Computed values

| compound | space group | case | method | remark | result |
|---|---|---|---|---|---|
| MgCu2SiS4 | I-42m | - | r2SCAN+D3(BJ) | - | hole conductivity effective mass (directional harmonic mean) 0.745 m_0 |
| Ba2TiOS3 | Immm | on the lattice of Ba2HfOS3 | DD-PBE0 | - | theoretical E_g^dir 1.756 eV |
| Ag2LiAsTe2Se2 | C2 | - | PET-OMAD-S (machine-learned potential) | - | formation energy per atom -0.15 eV per atom |
| ZrCu2Cd | Fm-3m | - | DFT (r2SCAN) | - | volume per atom 16.0 Å³ per atom |
| Sr2MgS3 | P-3m1 | - | DFT-PBEsol | without LO-TO splitting | maximum zone-center phonon frequency (no LO-TO splitting) 311 cm⁻¹ |
| SrAgAuGe2 | I-4m2 | - | PET-OMat-S (machine-learned potential) | - | K_0 62 GPa |
| Cs2GaCl5 | I4mm | - | DFT-PBEsol | doubtful | hole conductivity effective mass (directional harmonic mean) 2.611 m_0 |
| Sn4PbGeS2Te4 | Cm | - | DFT-PBEsol | - | transverse elastic wave velocity in the polycrystal 1.762 km/s; θ_D from the mean sound velocity 191.8 K |
| Cu3In2Ge | P6/mmm | - | OFR2 | - | volume per atom 17.3 Å³ per atom |
| Sc4AlN5 | Immm | - | DFT-PBEsol | - | G_H 162.5 GPa; Hill Young's modulus E_H 390.5 GPa; ν_VRH 0.202; isotropic aggregate V_P 10.03 km/s; transverse elastic wave velocity in the polycrystal 6.131 km/s; θ_D from the mean sound velocity 916.5 K |
| ZnFeP2O7 | P1 | - | GAM | - | maximum site-projected spin moment 3.638 Bohr magnetons |
| Sc2NiSb | Amm2 | on the lattice of Sc2NiAs | PBEsol+DMFT | - | largest long-lived d-shell local moment in the paramagnetic state 0.052 Bohr magnetons; max. instantaneous d moment 1.005 Bohr magnetons; quasiparticle mass enhancement 1.063 |